crystal  symmetry  case  theory  remark  result
Be$_2$MgN$_2$  P$\bar{3}$m1  (10$\bar{1}$1) facet, d$_{slab}$ = 6.8 Å  DFT (PBEsol)  -  γ$_{surf}$ 1.24 J m⁻²
AuNi$_3$Zn$_2$  P4/mmm  (110) facet, d$_{slab}$ = 7.9 Å  r2SCAN meta-GGA  -  DOS within ~0.2 eV of E$_F$ 0.487 states/eV per atom
corundum-type O$_3$Ti$_2$  R$\bar{3}$c  -  r2SCAN+D3(BJ)  -  DOS within ~0.2 eV of E$_F$ 0.434 states/eV per atom
HfCr2Al5  C2/m  -  vdW-DF2  -  DOS within ~0.4 eV of E$_F$ 0.635 states/eV per atom
SrAuAg  Pnma  La substituting for Sr, 1 in 8  r2SCAN+SOC  -  DOS within ~0.4 eV of E$_F$ 0.393 states/eV per atom
CoGaMo  I4mm  neutral molybdenum-on-gallium antisite defect, 27-atom simulation cell  optPBE-vdW  doubtful  total spin magnetic moment of the cell 3.903 μ_B
AuV$_8$  I4/mmm  (110) facet, d$_{slab}$ = 18.8 Å  r2SCAN meta-GGA  -  DOS within ~0.2 eV of E$_F$ 1.150 states/eV per atom
In$_2$O$_5$Zn$_2$  R3m  -  DFT (PBEsol)  -  V/N 12.9 Å^3/atom
BiLaTeY  R3m  (11$\bar{2}$0) facet, d$_{slab}$ = 9.0 Å  SCAN+rVV10  doubtful: it includes the strain energy of another functional's geometry  γ$_{surf}$ 1.00 J m⁻²
As$_2$Co$_2$FeTa  Pmc2$_1$  -  rMS-RPBEl  -  DOS within ~0.4 eV of E$_F$ 0.563 states/eV per atom; spin polarization P close to the Fermi level -15.88 %; largest local spin magnetic moment μ$_{spin}$ 2.764 μ_B
CaY2ZrAs4  P2/m  neutral Ca-on-Zr antisite, 32-atom cell  SOGGA  -  DOS within ~0.4 eV of E$_F$ 0.287 states/eV per atom
AsLaPdRhSb  P4/nmm  -  HSE12  -  DOS within ~0.2 eV of E$_F$ 0.273 states/eV per atom
MgPd2As  Cmcm  (001) surface, 7.2 Å film  r2SCAN meta-GGA  -  γ$_{surf}$ 1.35 J m⁻²
Sn2GeSeTe2  P3m1  Bi substituting for Se (next to 6 Sn), 1 in 6  r2SCAN meta-GGA  -  substitution energy 1.39 eV
tetragonal AgInS$_2$  -  rhodium substituting for silver, 25% Rh doping  r2SCAN+rVV10  -  total spin magnetic moment of the cell 2.042 μ_B; largest local spin magnetic moment μ$_{spin}$ 1.469 μ_B
Co$_5$Fe$_6$Ni  P$\bar{3}$m1  (10$\bar{1}$0) facet, d$_{slab}$ = 6.9 Å  r2SCAN meta-GGA  -  γ$_{surf}$ 2.76 J m⁻²